Calculated properties

PBE run on Sc5GaN6 (C2/m) finished: me* = 0.27 m0
WC run on Mg2CuO3 (Immm) finished: electronic DOS in a window of about ±0.2 eV centered on the Fermi energy = 0.532 states/eV per atom, spin polarization near the Fermi level = -53.61 %, maximum local spin moment = 0.460 Bohr magnetons
PBE run on In4Ga3BN8 (Pm) finished: me* = 0.08 m0
WC run on Zr2FePd3 (R-3m) finished: theoretical band gap = 0.0 eV